First-principles data

OFR2 run on calcium silver germanide CaAg2Ge2 in I4/mmm finished: density of states within about 0.2 eV of the Fermi level = 0.291 states/eV per atom